Calculated properties

1. subsurface interstitial Si under the Ir(111) surface, 1.7 Si atoms/nm², most stable site 2.15 to 4.3 Å deep: RPBE on rescaled rev-vdW-DF2 geometries (remark: the same calculation in rev-vdW-DF2 missed its lab check on pure metals; metastable, as a structure with a displaced host atom lies over 1 eV lower) absorption energy (Si taken from solid Si, negative if exothermic) 3.07 eV, energy relative to adsorbed Si 4.32 eV
2. interstitial H atom beneath the Pd(111) surface, 1.7 H/nm², most stable site at depth ≤ 2.15 Å: RPBE on rescaled rev-vdW-DF2 geometries (remark: the same calculation in rev-vdW-DF2 missed its lab check on pure metals) absorption energy of H relative to ½ H$_2$(g) (negative = exothermic) -0.09 eV, energy relative to adsorbed H 0.34 eV